Computed values

r2SCAN meta-GGA predicts that Al2Fe3B2 in #65 has a formation energy per atom of -0.27 eV atom⁻¹.
r2SCAN meta-GGA predicts that PuOF2 in #15 has a cell volume per atom of 16.2 Å3/atom.
r2SCAN+rVV10 shifted to the HSE06 gap predicts that ReKH2Cl8 in #2 has a refractive index for 589 nm light polarised at an angle of 12° to the a-axis of 1.50, a n (λ = 589 nm, E at 14° to b) of 2.10 and a refractive index at 589 nm at 13° to the c axis of 2.23.
r2SCAN meta-GGA predicts that NpSeF in #187 has a m* of holes parallel to the (001) plane of 35 m_0 and a hole eff. mass (c direction) of 0.73 m_0.
r2SCAN+rVV10 gives UCu2Tl2Te4 in #12 a magnitude of the spin contribution to the uranium magnetic moment in the presence of SOC of 2.09 Bohr magnetons.
HSE06 hybrid DFT gives PbHgS2 in R-3m a calculated direct band gap of 2.72 eV, a calculated band gap with SOC of 1.99 eV and a calculated minimum direct band gap with spin-orbit coupling of 2.61 eV.
r2SCAN+U shifted to the HSE06 gap gives MnLi4Cl6F in #119 a calculated absorption edge offset above E_g of 0.16 eV, a direct optical absorption onset E_onset at 10 μm⁻¹ of 1.82 eV, an α at 589 nm (direct transitions only) of 3.9 per μm and an ideal PCE at 0.5 μm absorber thickness (direct transitions only) of 26.9 %.
r2SCAN+rVV10 gives Dy3CeK3Se8 in #166 an E(VB) − E(VB−1) of 0.00 eV.